First-principles data

According to ωB97X-D3(BJ), the gas-phase protolysis Sc(N(CH3)2)3 + HI → Sc(N(CH3)2)2I + HN(CH3)2 has a bond length r(Sc–N) (reactant 1, reacting bond) of 2.00 Å, a Mayer bond order (MBO) of the reactive Sc–N bond in the first reactant of 0.88, a Hirshfeld charge of Sc in the first reactant of 0.68 e, a r(H-I) for the reacting bond of reactant 2 of 1.61 Å and a H–I Mayer bond order in the second reactant (reacting bond) of 0.99.
According to ωB97X-D3(BJ), gaseous Sc(NEtMe)2(OH)⁻ (doublet, anion of: bis(ethylmethylamido)(hydroxo)scandium) has a Sc(center)–N(ligand) distance of 2.049 Å, a scandium–oxygen distance of 1.946 Å, a θ_N-Sc-N of 108 °, a smallest nitrogen–scandium–oxygen angle of 112 ° and a largest nitrogen–scandium–oxygen bond angle of 117 °.